Ga7As6Sb in R3m | PET-OMAD-S (machine-learned potential) | elastic constant C44: 31.58 GPa
MgP2ZrS6, sheet, on the lattice of MgP2TiS6 | PBEsol (remark: doubtful: the cells may be in different spin or electronic states, so their differences needn't come from the stated change) | work function: 4.24 eV
C15 NbCo2 in Fd-3m | MACE-MPA-0 (machine-learned potential) | formation energy: -0.16 eV/atom; vs measured: formation enthalpy = -13.7 kcal/mol, or -0.198 eV/atom (298 K)
Zn8S5Se3 in P3m1, (0001) biaxial strain, ε∥ = +3%, ε⊥ = 0 | PET-OMat-S+D3(BJ) (machine-learned potential) | energy relative to the unstrained cell: 18.31 meV/atom | mean in-plane stress, positive in tension: 4.416 GPa
AlSi2NbO8 in I-4m2 | TASK | hole mass (harmonic mean over directions): 2.051 m_e
Zn2CaAs2 in P-3m1 | PET-MAD-S 1.6 (machine-learned potential) | formation energy: -0.81 eV/atom
Sn2Hg2Mn in Fmmm | TPSS | density of states within about 0.2 eV of the Fermi level: 0.347 states/eV per atom | spin polarisation near the Fermi level: 39.33 % | largest spin moment on one atom: 1.227 μB
ZrMoN2 in R-3m | r²SCAN | density of states within about 0.2 eV of the Fermi level: 0.513 states/eV per atom | mean Fermi velocity: 4.845 10⁵ m/s
AlIn4P2Sb3 in R3m, (0001) plane strained biaxially by +1.5% | PBEsol | energy relative to the unstrained cell: 4.056 meV/atom | mean in-plane stress, positive in tension: 1.444 GPa
KMgP in P4/nmm, -4.5% biaxial strain in the (110) plane | PBE | volume: 23.6 Å³/atom
CdZnSe2 in P3m1, on the lattice of CdZnS2 | r²SCAN | mean distance to the nearest neighbour: 2.413 Å | mean distance from the Se site to its 4 nearest neighbours: 2.446 Å
Al3Ga5As4Sb4 in Cm | LDA | shortest distance from Sb to its first shell of neighbours: 2.556 Å | longest distance from Sb to its first shell of neighbours: 2.646 Å
SnVS4 in P3m1, in the VSnSe4 lattice | PBE+D3(BJ) | net magnetic moment: 0.17 μB/atom
TiAl4C4 in P-3m1 | SevenNet-l3i5 (machine-learned potential) | volume: 11.3 Å³/atom
Ga2InPAs2 in I-4m2 | PET-OMat-S (machine-learned potential) | volume: 24.6 Å³/atom
NbPtSiP in P4/nmm | PBEsol | density of states within about 0.2 eV of the Fermi level: 0.391 states/eV per atom